Computed values

1. Al1 Ca2 Cr1 O5 (space group #46), (101) surface plane: r2SCAN meta-GGA (remark: may be polar) γ_surf 1.73 J/m2
2. B2 Ga1 Ta5 (space group #140), (102) surface plane: r2SCAN meta-GGA γ_surf 2.94 J/m2
3. Ni1 Zn4 Zr1 (space group #51), (100) surface plane, NM calculation: r2SCAN meta-GGA γ_surf 1.54 J/m2
4. Mo2 S3 Se1 (space group #156), (11-20) surface plane: r²SCAN+rVV10 γ_surf 2.04 J/m2